Simulation summary

compound; symmetry; case; theory; remark; result
S_Cu substitution at the metastable configuration of the coincidence-site-lattice interface between Al-terminated θ-CuAl2(001) and Ta-terminated WC-type TaN(0001); -; 1.08 nm² of interface per solute atom, surface cell ratio 3:15, relative rotation 15°, residual TaN strain 0.1% / -3.7%; r2SCAN; "not checked against measurements; an idealized interface, with no sites tried inside the TaN; the clean interface may be only metastable"; segregation energy from its most stable form, off the lattice sites beside an empty Cu site, in bulk CuAl2 (negative if bound) (most stable site) -1.71 eV
monoclinic HfO2; P2_1/c, no. 14; bromine substitutional on oxygen, charge +2, spin 1/2, on the O site with 3 Hf at a mean 2.08 Å, about C1 symmetry, nucleus: O with 3 Hf at 2.12 to 2.30 Å and 1 Br at 2.34 Å, with the most spin; HSE06; this charge is never the stable one; "smallest-magnitude principal value of the ¹⁷O hyperfine tensor 39.6 MHz; ¹⁷O A-tensor eigenvalue of intermediate magnitude 40.6 MHz; ¹⁷O principal hyperfine coupling constant (largest in magnitude) -238 MHz; core-polarization contribution to the ¹⁷O isotropic hyperfine coupling constant 80.0 MHz"
non-crystalline In–Ga–Zn oxide with [In]:[Ga]:[Zn] = 5:1:6; -; O atom (bonded to 3 In at 2.11 to 2.20 Å), quenched sample no. 6, free of defects; LAK on r2SCAN geometries; "such values missed their lab check; a learned potential made the glass"; oxygen-17 quadrupolar coupling C_Q 3.29 MHz
reaction TiCpCl3* → TiCl3* + (Cp)* on Si-terminated C54-TiSi2(111) precovered with 7.3 CH3 per nm²; -; simulation cell of 1.36 nm² in the surface plane; harmonic transition-state theory on r2SCAN+rVV10//rev-vdW-DF2; "the same calculation in rev-vdW-DF2 missed its lab check on clean surfaces' barriers; the surface itself rearranges; counts from the reactant's rearranged layer; the top may be too high, as its layer is in a higher form than the reactant's; may include a further rebuilding of the surface; only an estimate, as no saddle converged; may be too fast, as any rise to the separated fragments isn't counted"; log10 of the reactive sticking coefficient at 300 °C, neglecting site blocking by the layer -24.6
AlSb (F-43m) with Si on 3.12% of the Al sites (5.4×10²⁰ cm⁻³); -; periodic array of neutral dopants, at the undoped r2SCAN+rVV10 lattice, no spin-orbit coupling; r2SCAN; "not checked against measurements; its carriers are neither clearly free nor bound; the conduction band edge is ill-defined"; "doping-induced shift of the lowest level of the split conduction band edge -0.217 eV; lowest-sublevel spectral weight of the split conduction band minimum (CBM) 25 %; doping-induced shift of the second-lowest level of the split conduction band edge 0.008 eV; CB-edge spectral weight in the 2nd-lowest split level 70 %"
initially bare MgO(100), then modified (O replaced by 2 F: 5.7 per nm²); -; recoil ejection of Mg from the surface, kick along the outward normal to the Mg atom, which has 3 Mg-O and 2 Mg-F bonds to the surface and lies 2.27 Å below the highest atom, 1.41 nm² cell at 0 K, one trajectory after a recoil of 13.92 eV; r2SCAN molecular dynamics; -; "Mg restoring force (t = 5.19 fs) 2.90 eV/Å; Mg restoring force (t = 10.67 fs) 4.72 eV/Å; Mg restoring force (t = 15.71 fs) 5.39 eV/Å; Mg restoring force (t = 22.75 fs) 4.55 eV/Å; Mg restoring force (t = 31.33 fs) 2.81 eV/Å; Mg restoring force (t = 39.81 fs) 1.91 eV/Å"
zincblende ZnS; F-43m, no. 216; iron at an interstitial site; r2SCAN with HSE06 band edges; "a lower state may be missing; such peaks were too low in GaN"; E_em (radiative e⁻ capture, initial charge +2) 1.63 eV
water attack facilitated by HF(aq) on the SiN_x model cluster Si(OH)3-NHSiH3 with rupture of the Si–N bond; -; explicit solvation by 3 further H2O, 1 mol dm⁻³ etchant, by an associative mechanism; ωB97M-V/SMD//B3LYP-D4; "this method missed its lab check; another of the molecules may react from a side branch more easily; ωB97M-V's Si-N barriers are far below those from measured etch rates"; "Δ‡G at 25 °C (greatest increase from the reactants or any preceding local minimum) 49.4 kJ/mol; log10 of the per-bond transition state theory rate in s⁻¹ at 25 °C in 1 M etchant 4.1"
clean β-Si3N4(0001) slab; -; "C atom (in C5MoO5; bonded to O and Mo, and to N of the surface; C-O 1.27 Å, C-Mo 2.06 Å, C-surface N 1.44 Å) of reacted Mo(CO)6 (split into C5MoO5 (on N and Si) and CO (on N and Si)), surface concentration Γ = 0.67 nm⁻²"; r2SCAN on r2SCAN+rVV10 geometries; "the surface is metastable, as it has a lower form; other products may be lower"; ground-state partial charge on C from Bader analysis 0.98 e
W_Ga point defect close to the interface of amorphous Al2O3 on amorphous InGa3Zn2O8; -; 4-coordinated site (all O) in amorphous InGa3Zn2O8, 0.6 Å away from interface 1; HSE06; one site in one model; "net spin magnetic moment in charge state +1 0.00 μ_B; shortest bond length of the W atom, to O, charge state +1 1.719 Å; partial charge of the tungsten atom from intrinsic atomic orbitals, charge state +1 1.40 e"
[Cu(NH2OH)3]⁺(aq); -; "trigonal planar, singlet, ligand bound by 3 amine N, protonated at O on N ×3; ligand, in any protonation state: hydroxylamine"; B3LYP-D4/C-PCM with 12 explicit outer waters; a species may have a lower form; "mean Cu–N_amine distance 2.034 Å; hydrogen-bond number N_HB (donor: solute, acceptor: outer waters) 4; n_HB accepted from outer-shell waters 3"
Nb2/Pt(111); -; most stable configuration found, no reaction with the surface; PBEsol; the same calculation in r2SCAN+rVV10 missed its lab check; "E_b/n relative to isolated adatoms (positive = attractive) -0.40 eV; energy to remove one atom from the cluster as an isolated adatom -0.80 eV; formation energy per atom relative to the bulk metal 0.47 eV"
Zn4SeS3; P-43m, no. 215; titanium substitutional on zinc, ordered alloy, chemical potentials referenced to the elemental phases; rev-vdW-DF2 with HSE06 band edges; not checked against measurements; "formation energy with the Fermi level at midgap 0.05 eV; ground-state defect charge for E_F − E_V = E_g/2 1 e"
Ti2AlN; P63/mmc; Fe migration by the vacancy mechanism, on Al's site, paired with a vacancy of Al; RPBE on r2SCAN geometries; "not checked against measurements; activation energies built on it missed their lab check"; "barrier to migration parallel to the (001) plane 0.75 eV; energy of the highest solute–vacancy exchange transition state above the lowest-energy solute–vacancy pair 0.64 eV"
wurtzite-type GaN with indium substituted on 16.7% of the cation sites; -; uniform switching path through layered-hexagonal, (0001) film, ε_biax = -3%, one quasirandom Ga40In8N48 cell; PBEsol; not checked against measurements; "ferroelectric switching energy barrier 627.8 meV per formula unit; total energy change on polarization reversal with the dopant configuration frozen 0.2 meV per formula unit; spontaneous polarization P_s (half the switched charge along c) 141.6 μC/cm2"
a Ga dangling bond (backed by three As) near the interface of Al2O3 on In0.5Ga0.5As(110); -; 1.2 Å into the In0.5Ga0.5As from interface 1, the upper (110) face of In0.5Ga0.5As against Al2O3, total charge 0, reaction: Ga-H → bare Ga + H in a nearby bond; RPBE; "one path at one site in one model; the bonds that change differ from those named; an end point may not be fully relaxed; not checked against measurements"; E_a (forward) 1.30 eV
hydroxylated α-Al2O3(0001) slab bearing 15.3 bridging OH per square nanometer of surface; -; "band of the antisymmetric N-C stretch of CH3 bonded to N (mixed with the bend of OH bonded to two Al; rock of CH3 bonded to N; one mode per cell) at the reacting site before the step O-H* + O-SiMe2(NMe2)* → (O)2SiMe2* + HNMe2 (earlier: SiMe2(NMe2)2 binds at O-H and loses NMe2 as HNMe2), lateral cell size 1.4 nm²"; rev-vdW-DF2; -; mean bond distance of the stretching bonds 1.461 Å
gas-phase reaction Al(CH3)3 + HOSiH2OSiH2OH → Al(OSiH2OSiH2OH)(CH3)2 + CH4; -; "path: direct proton transfer from the second OH; second reactant: a molecular model of a pair of neighbouring silanols; surface modeled: silica"; PW6B95-D3(BJ)//ωB97X-D3(BJ); not checked against measurements; enthalpy of activation at 298 K (singlet pathway, from separated reactants) -34.8 kJ/mol
InGaZnO4 in a low-density amorphous state at 5.24 g/cm³; -; "O atom (bonded to 3 In and 1 Zn; 3.14 Å from the defect) at an O vacancy holding one H (charge -1; as H on metal; the missing O was bonded to 2 In and 1 Zn; nearest metals In at 1.5 Å, In at 1.8 Å, Zn at 2.1 Å, Ga at 3.3 Å and Zn at 3.5 Å)"; HSE06 on r2SCAN geometries; "such values missed their lab check; a learned potential made the glass; it may ionize in a larger cell; metals trap two of the electrons, and in HSE06 such forms are almost never as stable as charge +1"; oxygen-17 quadrupolar coupling C_Q 2.57 MHz
HfZrO4; Pc, no. 7; yttrium substitutional on zirconium, total spin moment of 1 μB in the 0 charge state and 0 μB in the -1 charge state; r2SCAN; "the same atoms are lower as another defect; the host itself traps this carrier about as well; this method missed its lab check"; "(0/−1) thermodynamic transition level above the valence band edge 0.03 eV; (0/−1) thermodynamic transition level below the conduction band edge 4.44 eV"
gaseous Se(tBu)2⁺; -; doublet, cation of: bis(tert-butyl)selenium; ωB97X-D3(BJ); -; "center–ligand internuclear distance R(Se–C) 1.976 Å; C–Se–C interatomic angle 113 degrees"
the aqueous cleavage of the Ge-O bond of Ge(OGeH3)(OH)2-OGeH3 (a cluster model of GeO2) by H3PO4; -; 3 further explicit waters, etchant at 1 mol/L, associative path; ωB97M-V/SMD//B3LYP-D4; this method missed its lab check; "Gibbs free energy of the reactant complex relative to the separated reactants at 25 °C 6.1 kJ/mol; ΔG of the first intermediate (adduct) vs. separated reactants at 25 °C 25.0 kJ/mol; Gibbs free energy change from the separated reactants to the second intermediate, an adduct, at 25 °C 15.8 kJ/mol; Gibbs energy at 25 °C of the second transition state, where the germanium–oxygen bond breaks, referenced to infinitely separated reactants 30.1 kJ/mol; ΔG of the product complex vs. separated reactants (25 °C) 11.2 kJ/mol"
non-crystalline In–Ga–Zn oxide with [In]:[Ga]:[Zn] = 5:1:3; -; "O atom (bonded to 2 In and 2 Zn; 3.23 Å from the defect) at an O vacancy (charge 0; the missing O was bonded to 1 In, 1 Ga and 1 Zn; nearest metals Ga at 1.4 Å, Zn at 1.6 Å, In at 2.1 Å, Zn at 3.3 Å and Zn at 3.4 Å)"; r2SCAN; "not checked against measurements; a learned potential made the glass; with the core hole its sign may differ"; "O 1s binding energy shift without final-state effects, relative to the O average in the defect-free film 0.10 eV; initial-state ΔBE(O 1s) vs. the same atom without the defect -0.12 eV"
zincblende GaP; -; silicon substitutional on gallium adjacent to a gallium vacancy defect, charge -1, spin 1/2, about C1 symmetry, nucleus: P with 3 Ga at 2.31 to 2.33 Å, 3.63 Å from the atom with the most spin; HSE06; "rough, as it's sensitive to the k-mesh; the isotropic part lacks core polarization"; "³¹P isotropic hyperfine interaction a_iso 39.8 MHz; axial hyperfine parameter b of phosphorus-31 (with A∥ = a + 2b) 6.16 MHz"
OH-terminated α-cristobalite SiO2(101) with 4.9 OH nm⁻² as single silanols; -; "reaction O-InMe2* + H → O-InMe* + CH4 (ligand's removal by a hydrogen atom; following O-H* + InMe3 → O-InMe2* + CH4; the grafted In is bonded to one O and one OH of the surface), periodic cell with a 1.63 nm² cross section"; r2SCAN+rVV10; -; Δμ_z per cell (z outward, surface after the step minus surface before, any gaseous product removed) -0.05 e Å
RhSi; Pnma, no. 62; platinum diffusing by the vacancy mechanism, Rh-substitutional, in a pair with V_Rh, axes chosen so that c > a > b; optB86b-vdW on r2SCAN geometries; "not checked against measurements; activation energies built on it missed their lab check"; "migration energy along [010] 2.85 eV; upper bound on the migration barrier within the (001) plane 2.91 eV; upper bound on the migration barrier for three-dimensional diffusion 3.25 eV; energy of the highest solute–vacancy exchange transition state above the lowest-energy solute–vacancy pair 2.85 eV"
dissociation of Al(CH3CH(CH2)CH3)2(acac)* into Al(CH3CH(CH2)CH3)(acac)* and CH3CH(CH2)CH3* on Al/Ru-terminated RuAl(110); -; acac: acetylacetonate; rev-vdW-DF2; -; "Al–C distance in the transition state, breaking bond 2.35 Å; transition-state imaginary-mode wavenumber with immobile slab atoms, sign dropped 67 cm-1; transition-state net Bader charge of the adsorbate -0.81 e; zero-point energy correction to the forward activation energy 0.08 eV"
HfSiO4; I41/amd; N on O's site, net spin 1 μB at charge +2 and 0 μB at charge +1, in a metastable form at charge +2; r2SCAN; "one charge is never the lowest (negative U); the same atoms are lower as another defect; the spin is unsure; from an extrapolated curve; such values missed their lab check"; "E(q = +2, R_eq of q = +1) − E(q = +2, R_eq of q = +2) 1.11 eV; Huang–Rhys factor S for relaxation in charge state +2 from the geometry of charge state +1 26"
TaN; P-6m2, no. 187; Sb solute, rich limits from the elemental reference phases or the onset of spontaneous vacancy formation, neglecting secondary compound phases; r2SCAN; "this method missed its lab check; this route is in doubt"; "Ta-rich equilibrium activation enthalpy of diffusion via V_N, with its most stable site as the zero of energy 9.30 eV; equilibrium activation energy for diffusion by the N vacancy mechanism, relative to its most stable site (N-rich limit) 17.26 eV"
gaseous ScEt2(OH); -; name: diethyl(hydroxo)scandium; G0W0@ωB97X-D3(BJ)//ωB97X-D3(BJ); not checked against measurements; "binding energy of occupied level 1, counted from the highest, with levels of like energy grouped 8.1 eV; binding energy of occupied level 2, counted from the highest, with levels of like energy grouped 8.5 eV; binding energy of occupied level 3, counted from the highest, with levels of like energy grouped 11.1 eV; binding energy of occupied level 4, counted from the highest, with levels of like energy grouped 12.3 eV; binding energy of occupied level 5, counted from the highest, with levels of like energy grouped 13.0 eV; binding energy of occupied level 6, counted from the highest, with levels of like energy grouped 14.6 eV"
initially clean Ru(0001) surface with O at a coverage of 11.9 × 10¹⁴ cm⁻²; -; recoil ejection of RuO from the surface, outward-normal kick to the whole RuO group incl. shared ligands, 9 Ru-Ru, 2 Ru-O and 2 O-Ru bonds to the surface, Ru 1.20 Å below the highest atom, 0.76 nm² cell, 0 K; r2SCAN+rVV10 on r2SCAN geometries; the same calculation in r2SCAN missed its lab check on differences between elements' cohesive energies; unrelaxed removal energy of neutral RuO (all atoms fixed) 10.61 eV
indium gallium oxide (amorphous, 3 In per 1 Ga); -; "O atom (neighbours Ga at 1.91 Å (which has 5 O), In at 2.07 Å (5 O), In at 2.17 Å (5 O); 2.17 Å from the defect) at an O vacancy (charge 0; the missing O was bonded to 3 In and 1 Ga; nearest metals In at 1.8 Å, In at 2.0 Å, Ga at 2.1 Å, In at 2.7 Å and Ga at 3.7 Å), broadened by 1 eV, energy scale aligned to the experimental peak of ZnO"; r2SCAN with half a core hole; "such values missed their lab check; a learned potential made the glass; it may ionize in a larger cell"; "O K-edge onset energy (σ = 0.25 Mb) 530.89 eV; centre of gravity of the oxygen K-edge X-ray absorption spectrum over 528–548 eV 538.32 eV; E_peak (O K-edge XAS, peak 1 of 2) 533.3 eV; position of the 2nd of 2 oxygen K-edge absorption peaks 540.8 eV"